Computed values

crystal & symmetry & case & theory & remark & result \\
\hline
perovskite SrTiO3 with 4 Ca for Sr in 8 formula units & - & one quasi-random cell, (001) film at +1% biaxial strain, space group Pm & r2SCAN+rVV10 & not checked against measurements; the perovskite cell's tilts and polarity may come from its cation order; for one orientation of the dopants & strain energy relative to the stress-free cell 8.3 meV per formula unit \\
antimony interstitial in amorphous SiO2 & - & mean over cells' lowest sites & HSE06 on r2SCAN geometries & not checked against measurements; a learned potential made the glass & transition level above valence band (+3/+2) 1.39 eV; transition level above valence band (+2/+1) 2.21 eV; transition level above valence band (+1/0) 3.56 eV; transition level above valence band (0/-1) 5.98 eV \\
TS1 for Si–O cleavage by HCl in the SiO2 cluster model Si(OH)2F-OSi(OH)3 in aqueous solution & - & 3 further explicit waters, etchant at 1 mol/L, its parts already together, associative path; at this point: Si-Cl forms and H transfer & B3LYP-D4/C-PCM & - & Si-O distance (bond to the leaving group) 1.803 Å; magnitude of the imaginary frequency 432 cm-1; Si-Cl distance (forming bond) 2.322 Å; angle between the forming bond and the bond to the leaving group 179 degrees \\
iPrOH adsorbed on amorphous HfO2 with 6.7 OH per nm² & - & coverage 0.84 per nm², intact & r2SCAN+rVV10 & not checked against measurements; one small patch, and a learned potential made the glass & adsorption energy (negative if bound) -1.25 eV \\
Ga-doped wurtzite AlN with Ga on 50% of cation sites & - & stress-free, one quasi-random Al24Ga24N48 cell, single domain & r2SCAN+rVV10 & not checked against measurements & piezoelectric constant e33 1.08 C/m²; piezoelectric constant e31 -0.51 C/m²; piezoelectric constant e15 -0.33 C/m²; piezoelectric constant e31,f of a clamped film -0.78 C/m² \\
CCH2CHC* + O* -> CCHCHC* + OH* on Ir (211) & - & - & optB88-vdW//rev-vdW-DF2 & the same calculation in rev-vdW-DF2 missed its lab check & activation barrier from the separately adsorbed reactants 1.33 eV \\
amorphous In-Ga mixed oxide with a molar In-to-Ga ratio of 1:1 & - & In atom (neighbours O at 2.14, 2.15, 2.16, 2.18, 2.18 and 2.24 Å; nearest metal Ga at 3.04 Å; 4.72 Å from the defect) at an O vacancy (charge +1; the missing O was bonded to 2 In and 1 Ga; nearest metals Ga at 1.7 Å, In at 1.9 Å, In at 2.7 Å, Ga at 3.1 Å and Ga at 3.2 Å) & r²SCAN & not checked against measurements; a learned potential made the glass; this method's Ga and In couplings were 30 to 70% too small in two measured radicals; the isotropic part lacks core polarization; this form is never the stable one in HSE06 & isotropic ¹¹⁵In hyperfine coupling 68.4 MHz; principal ¹¹⁵In hyperfine value (smallest in size) 65.3 MHz; principal ¹¹⁵In hyperfine value (middle in size) 65.5 MHz; principal ¹¹⁵In hyperfine value (largest in size) 74.4 MHz \\
wurtzite gallium nitride & P63mc & interstitial hydrogen next to a nitrogen self-interstitial, in its lowest form at each charge & HSE & the pair may not be bound; a charge isn't stable at this strain; not checked against measurements & change in formation energy at -1% strain under uniaxial stress along [100] in the most favourable orientation (charge +2, Fermi level at the valence band top) 152 meV \\
amorphous In-Ga-Zn-O (In:Ga:Zn = 10:1:1) & - & In atom (neighbours O at 2.06, 2.06, 2.06, 2.10 and 2.40 Å; nearest metal In at 3.17 Å; 2.39 Å from the defect) at an O vacancy (charge +2; the missing O was bonded to 3 In; nearest metals In at 1.7 Å, In at 2.3 Å, In at 2.4 Å, In at 3.1 Å and In at 3.3 Å) & r²SCAN & such values missed their lab check, which had only other elements; a learned potential made the glass; includes a lasting rearrangement of the glass & quadrupole coupling C_Q of ¹¹⁵In -132 MHz; field-gradient asymmetry η 0.65 \\
Mo(111) with adsorbed CCCHCHCCHO & - & - & rev-vdW-DF2 & - & shortest bond from adsorbate C to surface Mo 2.14 Å; shortest bond from adsorbate O to surface Mo 2.07 Å; longest C-C bond length within the adsorbate 1.49 Å; C-O bond length within the adsorbate 1.43 Å \\
α-quartz SiO2 & P3221 & As on Si's site next to Ge on Si's site, charge 0, spin 1/2, about C1 symmetry, nucleus: O with 1 Si at 1.63 Å and 1 As at 1.73 Å, 1.73 Å from the atom with the most spin & DD-PBE0 on HSE06 geometries & this charge is never the stable one & isotropic ¹⁷O hyperfine coupling a -23.1 MHz; axial ¹⁷O hyperfine coupling b (A∥ = a + 2b) -5.27 MHz; quadrupole coupling eQVzz/h of ¹⁷O -8.00 MHz; net spin on the atom (in its Voronoi cell) 0.025 electrons \\
bixbyite In2O3 & Ia-3 & C on O's site next to interstitial H, charge +1, C1 symmetry, local vibrational mode: the 4th highest of 6, mainly a stretch of O-C & r²SCAN & its lab check passed, but had no case like this & isotope shift of the harmonic wavenumber (¹³C in place of ¹²C at the defect's C) -15.1 cm-1; isotope shift of the harmonic wavenumber (¹⁸O in place of ¹⁶O at an O 1.49 Å from the defect's C) -22.2 cm-1 \\